* cubic ReScCa2O6 (No. 225): AM05 DOS near E_F (about ±0.4 eV) 0.389 states/eV per atom